amorphous SiO2 surface with OH at an areal density of 4.1 nm⁻², O atom (in CO2; bonded to C, and to Si of the surface; accepting an H bond from O) of reacted CO2 (inserted into a surface Si-O bond), coverage 0.69 per nm² by r2SCAN on r2SCAN+rVV10 geometries (remark: one small patch, and a learned potential made the glass; the surface is metastable, as it has a lower form; other products may be lower) => Bader charge of O (ground state) -1.38 e, Bader charge of O (with the core hole, counting its charge) -0.78 e, adsorbate's gain of Bader electrons with the core hole (which overstates the charge transfer) 0.30